Calculated properties

HfZr5Al3N3 (Cm) by GAM => formation energy -0.70 eV per atom
Cs2HgSe (Fm-3m) by WC => formation energy -0.76 eV per atom
LaY2Tl3S3TeSe2 (Cm) by r2SCAN meta-GGA => formation energy -1.63 eV per atom
Al5As2Bi3 (R3m) by HSE06 hybrid DFT => formation energy -0.20 eV per atom
La6Sn2ON (Fm-3m) by WC => formation energy -1.35 eV per atom
SrMg2SnSi (I4mm) by SCAN+rVV10 => formation energy -0.43 eV per atom
TiRhGa (P63/mmc) by OFR2 => formation energy -0.74 eV per atom
ScPtAs (F-43m) by SCAN => formation energy -1.38 eV per atom
CsYBiH (P3m1) by DFT-LDA => formation energy -0.48 eV per atom
MgZr2Al (P4/mmm) by optPBE-vdW => formation energy -0.21 eV per atom
Ba6ZrSe8 (Fm-3m) by rVV10 (remark: doubtful: it includes the strain energy of another functional's geometry) => formation energy -1.92 eV per atom
Nb4V2CuAu3 (Amm2) by PET-OMAD-S (machine-learned potential) => formation energy -0.11 eV per atom
WAlO4 (C2/m) by HSE06 hybrid DFT => formation energy -2.52 eV per atom
Mg2GaAl2 (P2/m) by HSE06 hybrid DFT (remark: doubtful: it includes the strain energy of another functional's geometry) => formation energy -0.02 eV per atom
TiCuCoAl (F-43m) by r2SCAN meta-GGA (remark: doubtful: a missing or small moment may come from starting with too little spin, or none) => formation energy -0.39 eV per atom
GaZrCN (R3m) by r2SCAN meta-GGA => formation energy -0.50 eV per atom
VCo3Al2 (P4/mmm) by rVV10 (remark: doubtful: it includes the strain energy of another functional's geometry) => formation energy -0.45 eV per atom
Nb2Se5 (C2/c) by PET-OMat-S (machine-learned potential) => formation energy -0.51 eV per atom
KAgRbIrH6 (F-43m) by DFT-LDA => formation energy -0.17 eV per atom
TaW4 (I4/mmm) by mBEEF => formation energy -0.09 eV per atom
ordered Cd0.8Zn0.2S0.8Se0.2 (R3m) by optB86b-vdW (remark: doubtful: it includes the strain energy of another functional's geometry) => formation energy -0.70 eV per atom
ordered ZrRhAs0.5P0.5 (P-4m2) by DFT (PBEsol) => formation energy -1.06 eV per atom
RbCdInBr6 (P312) by DFT-LDA (remark: doubtful: it includes the strain energy of another functional's geometry) => formation energy -1.31 eV per atom
LiRhPdZn (F-43m) by PET-OMAD-S (machine-learned potential) => formation energy -0.36 eV per atom
VTiSiC3 (P3m1) by MACE-MPA-0 (machine-learned potential) => formation energy -0.07 eV per atom
La2PbSnO6 (R-3) by DFT (PBEsol) => formation energy -2.47 eV per atom
LiMgPtSn (F-43m) by revTPSS => formation energy -0.67 eV per atom
pyrite-type MgTe2 (Pa-3) by DFT-LDA => formation energy -0.59 eV per atom
Sr2SbH (P4/nmm) by r2SCAN meta-GGA => formation energy -1.07 eV per atom
orthorhombic silicon disulfide (Ibam) by PET-OMat-S+D3(BJ) (machine-learned potential) => formation energy -0.75 eV per atom; vs expt.: formation enthalpy -250.6 kJ/mol (298 K)
TaMoCo2 (Pmmm) by DFT-LDA (remark: doubtful: it includes the strain energy of another functional's geometry) => formation energy -0.09 eV per atom
La2Ag (I4/mmm) by r2SCAN+D4 => formation energy -0.14 eV per atom